Simulation summary

Q: What does DD-r2SCAN give for a sodium-on-hafnium substitution (Na(Hf)) in m-HfO2 (M_tot = 1 μ_B at q = 0, M_tot = 0 μ_B at q = -1, metastable state at q = 0) (remark: from an extrapolated curve; such barriers missed their lab check, and real ones can be far lower)?
A: The Marcus barrier for electron capture in charge state 0 is 2.14 eV.

Task: estimate the DD-r2SCAN result for a vacancy–manganese defect pair (Vac(Ga)–Mn(Ga)) in hexagonal GaN (spin state with total moment 1 μB for defect charge +2 and 2 μB for defect charge +1) (remark: the spin is unsure; may be a broken-symmetry spin state; such barriers missed their lab check, and real ones can be far lower).
Answer: Marcus barrier for electron capture in charge state +2 1.77 eV, height of the crossing point above the initial-state minimum in the configuration coordinate diagram, hole capture at q = +1 0.01 eV and Marcus hole-capture barrier, q = +1 0.01 eV

Task: estimate the HSE06 result for an oxygen–vacancy defect pair (O(i)–Vac(Si)) in diamond cubic Si (spin state with total moment 1 μB for defect charge +1 and 0 μB for defect charge 0) (remark: a lower electronic state was found; one vibration describes it poorly; from an extrapolated curve; such barriers missed their lab check, and real ones can be far lower).
Answer: Marcus hole-capture barrier, q = 0 0.09 eV

Q: What does r2SCAN give for interstitial Rh in beta-Si3N4 [P63/m] (net spin 2 μB at charge +1 and 1 μB at charge 0) (remark: such barriers missed their lab check, and real ones can be far lower)?
A: The Marcus barrier for electron capture in charge state +1 is 0.59 eV and the Marcus hole-capture barrier, q = 0 is 0.62 eV.